DFT results

| Formula | Space group | System | Theory | Remark | VBM depth below vacuum [eV] |
|---|---|---|---|---|---|
| AgBSe₂ | - | nanosheet | DFT-PBEsol | - | 5.54 |
| (101) tetragonal AlH₄Na surface | - | 4.5 Å thick layer | r²SCAN+D3(BJ)-ATM | - | 6.76 |
| (101) InTe surface | I4/mcm, tetragonal | 10.8 Å thick layer | hybrid DFT (HSE06) | - | 4.26 |
| Ag2NiGaF8 | Cmmm | (010) surface, 3.7 Å film | hybrid DFT (HSE06) | - | 8.05 |
| BaPdS2 | - | (110) film, about 11 Å thick, with Sr for the outermost Ba | WC | - | 3.69 |
| Rb2NaLaF6 | I4/m | (100) surface, 9.5 Å film | HISS | - | 8.62 |
| (100) Au₅BiS₄ surface | P1̄, triclinic | 8.1 Å thick layer | hybrid DFT (HSE06) | doubtful: this k-mesh is coarse for a metal | 5.70 |
| (100) Pb₅S₃SeTe surface | Imm2, orthorhombic | 4.3 Å thick layer | DFT (LDA) | - | 4.62 |
| MgCd2Se3 | Imm2 | (010) surface, 6.4 Å film | hybrid DFT (HSE06) | - | 6.45 |
| BGaNP | C2/m, monoclinic | nanosheet, 2-layer stack | HSE06+D3 | doubtful: the k-points may have missed a band edge, or a crossing of bands | 5.93 |
| Mo₅Se₈Te₂ | - | nanosheet | DFT-PBEsol | - | 5.22 |
| (112̄0) Ge₄SSe₄Sn surface | R3m, rhombohedral | 5.9 Å thick layer | HISS | - | 5.49 |
| (110) F₈Fe₂Hf surface | I4̄2m, tetragonal | 7.0 Å thick layer | hybrid DFT (HSE06) | - | 7.42 |
| (112̄0) Pb₂SeSnTe₂ surface | P3m1, trigonal | 6.7 Å thick layer | optB86b-vdW | - | 4.74 |
| Al4PAsSb2 | P3m1 | (11-20) surface, 4.1 Å film | DFT (r2SCAN) | - | 5.70 |
| (010) Cs₂H₅N surface | Cm, monoclinic | 6.6 Å thick layer | DFT-PBEsol | - | 3.38 |